Calculated properties

Task: estimate the r2SCAN result for PtAu3 (space group C2/m) (-1.2% biaxial strain in the (001) plane).
Answer: D(E) averaged from about 0.2 eV below to about 0.2 eV above EF 0.368 states/eV per atom, mean Fermi velocity ⟨vF⟩ 8.340 10⁵ m/s, E_strained − E_unstrained 1.419 meV per atom and average in-plane stress (tensile positive) -1.114 GPa

Q: What does r2SCAN give for ordered Sc0.5In0.5N (space group #166) (at 10 GPa)?
A: The relative volume variation is -4.452 %.

Q: What does LAK give for VRu2Si (space group Fm-3m) (remark: not the ground state)?
A: The net spin moment is 0.2 μB per atom.

Task: estimate the TPSSh result for ordered Cd0.2Hg0.2Zn0.6Te (space group #160).
Answer: calculated min. direct gap 1.095 eV

Q: What does r2SCAN+D3(BJ) give for the yttrium scandium indium nitride Y2Sc3In2N7 (space group #160) (-4.5% (0001) biaxial strain)?
A: The V/N is 12 Å³/atom.

Q: What does r2SCAN give for the lead aluminum niobium oxide Pb2AlNbO6 (space group #225) (+2.4% [001]/[110] shear strain) (remark: without LO-TO splitting)?
A: The top zone-centre optical mode is 814 1/cm.

Task: estimate the LDA result for RbBrF2 (space group P63/mmc) (+2% biaxial strain in the (0001) plane).
Answer: calculated min. direct gap 2.842 eV

Task: estimate the PBEsol result for TaW4Mo (space group Cmm2).
Answer: lowest zone-centre optic mode frequency (negative when imaginary) 64.01 1/cm, total EPC strength λ 0.247 and average distance an electron travels between collisions at room temperature 17.95 nm

Task: estimate the PBEsol result for intermetallic FeRuCuAl3 (space group #139).
Answer: bulk modulus 175 GPa

Q: What does PBEsol give for the barium indium oxide Ba3In4O9 (space group #155)?
A: The bulk modulus is 116 GPa.

Task: estimate the MACE-MPA-0 (machine-learned potential) result for the potassium gallium scandium oxide K2GaScO4 (space group #10) (remark: without LO-TO splitting).
Answer: top zone-centre optical mode 533 1/cm

Task: estimate the r2SCAN result for intermetallic Ba2IrCu (space group #160) (at 0.5 GPa).
Answer: D(E) averaged from about 0.2 eV below to about 0.2 eV above EF 0.472 states/eV per atom

Q: What does WC give for intermetallic Fe2CoIr6 (space group #162) (+4.5% biaxial (0001) strain at constant perpendicular cell length)?
A: The net spin moment is 0.8 μB per atom.

Task: estimate the MACE-MPA-0+D3(BJ) (machine-learned potential) result for In3AsS3 (space group Cm) (+4.5% uniaxial strain along [001], other dimensions held).
Answer: E_strained − E_unstrained 9.399 meV per atom and stress along the uniaxial loading direction (positive for tension) 2.319 GPa

Task: estimate the WC result for intermetallic Nb5Mo3 (space group #123) (+2% biaxial (100) strain at constant perpendicular cell length).
Answer: D(E) averaged from about 0.2 eV below to about 0.2 eV above EF 0.851 states/eV per atom

Task: estimate the PBEsol result for NbTaCN (space group #157) (remark: without LO-TO splitting).
Answer: top zone-centre optical mode 795 1/cm